Calculated properties

Within r2SCAN, Cl_i in a-In-Ga-Zn-O (In:Ga:Zn = 2:1:1) (charge -1, as a chloride ion, with Cl bonded to Zn at 2.31 Å, In at 2.71 Å, In at 2.88 Å, In at 2.98 Å) (remark: a learned potential made the glass) is found to have a highest local vibrational mode frequency of the defect (harmonic, frozen host) of 252 cm⁻¹ and a net atomic charge of that Cl from Bader analysis of -0.68 e.
interstitial F in amorphous In-Ga oxide (In:Ga = 3:1) (charge -1, as a fluoride ion, with F bonded to In at 2.12 Å, In at 2.21 Å) was studied in r2SCAN (remark: a learned potential made the glass), where its highest local vibrational mode frequency of the defect (harmonic, frozen host) equals 391 cm⁻¹ and its net atomic charge of that F from Bader analysis equals -0.79 e.
substitutional F at the O site in low-density amorphous InGaZnO<sub>4</sub> (ρ = 5.53 g/cm³) (charge +1, as a fluoride ion, with F bonded to In at 2.12 Å, Ga at 2.17 Å, Zn at 2.19 Å) was studied in r2SCAN (remark: a learned potential made the glass), where its highest local vibrational mode frequency of the defect (harmonic, frozen host) equals 420 cm⁻¹ and its net atomic charge of that F from Bader analysis equals -0.80 e.
Within r2SCAN, substitutional F at the O site in a-InGaZnO with In:Ga:Zn = 1:3:6 (charge state +1, F⁻ ion bound to Ga (1.86 Å), Zn (2.27 Å) and Zn (2.40 Å)) (remark: a learned potential made the glass) is found to have a highest local vibrational mode frequency of the defect (harmonic, frozen host) of 477 cm⁻¹ and a net atomic charge of that F from Bader analysis of -0.80 e.
Within r2SCAN, F_i in a-In-Ga-Zn-O (In:Ga:Zn = 1:4:1) (net charge -1, twofold-coordinated fluoride, Ga–F = 1.94 Å, In–F = 2.32 Å) (remark: a learned potential made the glass) is found to have a highest local vibrational mode frequency of the defect (harmonic, frozen host) of 398 cm⁻¹ and a net atomic charge of that F from Bader analysis of -0.81 e.
Within r2SCAN, the F dopant at the O site of amorphous In-Ga-O with cation ratio In:Ga = 1:5 (defect charge +1, fluoride anion with Ga–F bonds of 1.86 Å and 2.11 Å) (remark: a learned potential made the glass) is found to have a highest local vibrational mode frequency of the defect (harmonic, frozen host) of 458 cm⁻¹ and a net atomic charge of that F from Bader analysis of -0.78 e.
Within r2SCAN, interstitial chlorine in amorphous indium gallium oxide (In:Ga = 1:1) (charge -1, as a chloride ion, with Cl bonded to In at 2.47 Å, In at 2.80 Å) (remark: a learned potential made the glass) is found to have a highest local vibrational mode frequency of the defect (harmonic, frozen host) of 272 cm⁻¹ and a net atomic charge of that Cl from Bader analysis of -0.65 e.
Within r2SCAN, substitutional Cl at the O site in a-InGaZnO with In:Ga:Zn = 2:1:2 (charge +1, as a chloride ion, with Cl bonded to Ga at 2.31 Å, In at 2.57 Å, In at 2.59 Å, In at 2.69 Å) (remark: a learned potential made the glass) is found to have a highest local vibrational mode frequency of the defect (harmonic, frozen host) of 299 cm⁻¹ and a net atomic charge of that Cl from Bader analysis of -0.62 e.